| Crystal | Symmetry | Case | Method | Result |
|---|---|---|---|---|
| LuCrO3 | Pnma | temperature: 300 | Boltzmann equation in r2SCAN+U | mean relative phonon linewidth at 300 K (r2SCAN+U) 1.5 %; off-diagonal share of the phonon thermal conductivity at 300 K in an r2SCAN+U BTE calculation 4.05 % |
| orthorhombic F2V | Pmn21 | temperature: 300 | Boltzmann equation in r2SCAN+U | mean relative phonon linewidth at 300 K (r2SCAN+U) 1.4 %; off-diagonal share of the phonon thermal conductivity at 300 K in an r2SCAN+U BTE calculation 6.00 % |
| monoclinic CsNaO12Si4V2 | C2/m | temperature: 300 | Boltzmann equation in r2SCAN+U | mean relative phonon linewidth at 300 K (r2SCAN+U) 1.0 %; off-diagonal share of the phonon thermal conductivity at 300 K in an r2SCAN+U BTE calculation 4.34 % |
| rhombohedral Ba6Ni5O15 | R32 | temperature: 300 | Boltzmann equation in r2SCAN+U | mean relative phonon linewidth at 300 K (r2SCAN+U) 6.3 %; proportion of κ_lat carried by intermode tunnelling at 300 K calculated with r2SCAN+U 23 % |